Computed values

formula  space group  case  method  remark  result
amorphous indium-gallium oxide (1:1 In:Ga)  -  H atom (neighbours Ga at 1.61 Å (which has 3 O), Ga at 1.97 Å (5 O); nearest O at 2.42 and 2.55 Å) at interstitial H (charge -1; as H on metal; nearest metals Ga at 1.6 Å, Ga at 2.0 Å, Ga at 2.8 Å, In at 3.2 Å and In at 3.2 Å)  r2SCAN  such values missed their lab check, which had only other elements; a learned potential made the glass; usually not the lowest form at this charge  C_Q(²H) 0.068 MHz; EFG tensor asymmetry 0.21
a-TiO2 (4.1 OH/nm²)  -  reaction O-H* + Ru(EtCp)2 → O-Ru(EtCp)* + EtCpH (Ru(EtCp)2 = bis(ethylcyclopentadienyl)ruthenium) at a full inhibitor layer of aniline (bound by aniline + OH* → C6H6N* + H2O; 2.7 per nm²), less one molecule per cell,, supercell area of 1.46 nm²  HSE06-D3(BJ)//r²SCAN+rVV10  not checked against measurements; one patch of a glass that a learned potential made  reaction energy to the adsorbed products, relative to the separated reactants -0.44 eV
single Ag adatom on Si(111), with one CH3 on each top Si atom  -  unreacted on the surface  PBEsol  the same calculation in r2SCAN+rVV10 missed its lab check  E_bind vs. free atom (> 0 if bound) 0.14 eV
reaction Cu(hfac)(vtms)* → Cu(vtms)* + hfac* on Al-terminated θ-CuAl2(001)  -  hfac: hexafluoroacetylacetonate, vtms: vinyltrimethylsilane, SiC5H12  optB88-vdW//rev-vdW-DF2  the same calculation in rev-vdW-DF2 missed its lab check; the barrier may be too low, as DFT didn't follow the whole path; it probably has a faster way to split  activation barrier relative to the adsorbed reactant 0.09 eV; transition-state level on the energy profile, with the gas-phase reactant as zero -3.60 eV
an intermediate of the gas-phase oxidative addition RhCl(CO)2 + H2 → RhH2Cl(CO)2  -  singlet, with both the old and the new bonds  PW6B95-D3(BJ)//ωB97X-D3(BJ)  not checked against measurements  ΔH(298 K) relative to separated reactants -37.8 kJ/mol
rhombohedral lithium tantalate  R3c  LiNbO3-type crystal, [2-1-13] tensile test, cell otherwise free to relax  r2SCAN  -  strain energy at 1% tensile strain 0.8 meV atom⁻¹; strain energy at 2.5% tensile strain 4.7 meV atom⁻¹; strain energy at 5% tensile strain 17.9 meV atom⁻¹; strain energy at 7.5% tensile strain 37.0 meV atom⁻¹; strain energy at 8.8% tensile strain 47.6 meV atom⁻¹; strain energy at 10% tensile strain 58.3 meV atom⁻¹
hydroxylated β-Ga2O3(010) (initially 5.8 terminal and 5.8 bridging OH/nm²) with 2.9 OH/nm² replaced by Cl  -  cell area 1.37 nm²  RPBE//r²SCAN+rVV10  -  shift of the vacuum level from the unmodified surface, relative to the potential deep in the slab 0.93 eV
cubic iron  Im-3m  cleavage along the (100) plane, fracture between adjacent planes of atoms initially 1.39 Å apart  r²SCAN+rVV10 on rescaled PBEsol geometries  not checked against measurements  work of cleavage into two relaxed (1×1) surfaces 5.40 J/m2; ideal work of separation W_sep to create two unrelaxed surfaces 5.42 J/m2; peak tensile stress in unrelaxed cleavage, approximated by the stress at PBEsol's peak-stress opening 34.5 GPa
the third transition state in the aqueous cleavage of the Si-H bond of Si(GeH3)2(OH)-H (a cluster model of SiGe) by F⁻  -  3 further explicit waters, etchant at 1 mol/L, associative path; at this point: 2 H transfers  ωB97M-V/SMD//B3LYP-D4  -  IAO partial charge of the central Si 1.17 e; partial charge on the leaving hydrogen from intrinsic atomic orbital analysis -0.53 e
substitutional W at the Al site of the Σ5 (310)[001] symmetric tilt grain boundary in CsCl-type RuAl  -  Al substitutional site, 0.9 Å off the boundary plane, 1 solute/0.84 nm²  r2SCAN  not checked against measurements  E_seg relative to a substitutional site in bulk RuAl (negative if bound) 1.05 eV
orthorhombic disilicon dinitride oxide  Cmc2_1  (O_N + H_i) complex, charge +1, spin 1/2, about C1 symmetry, nucleus: O with 2 Si at 1.61 to 1.62 Å, 2.42 Å from the atom with the most spin  HSE06  this charge is never the stable one  isotropic hyperfine interaction with the oxygen-17 nucleus -16.9 MHz; ¹⁷O axial hyperfine parameter b with A∥ = a + 2b -3.77 MHz; nuclear quadrupole coupling constant of ¹⁷O -5.35 MHz; asymmetry parameter of the electric-field-gradient (EFG) tensor 0.04; net unpaired spin inside the atomic Voronoi polyhedron 0.021 electrons; s-orbital spin population in the atom's PAW sphere 0.002 electrons
hexagonal aluminum nitride  P6_3mc  decohesion at a (10-10) layer of interstitial lithium atoms, wurtzite-type, 1 Li per 4 planar primitive cells (1.62 at./nm²), electrically neutral cell, fracture through the 1.79 Å gap between atomic planes, Al and N in the outermost layer of each face  r2SCAN  -  rigid decohesion energy at an opening of 0.25 Å 0.527 J/m2; rigid decohesion energy at an opening of 0.45 Å 1.275 J/m2; rigid decohesion energy at an opening of 0.65 Å 2.023 J/m2; rigid decohesion energy at an opening of 0.9 Å 2.829 J/m2; rigid decohesion energy at an opening of 1.4 Å 3.915 J/m2; rigid decohesion energy at an opening of 2.2 Å 4.631 J/m2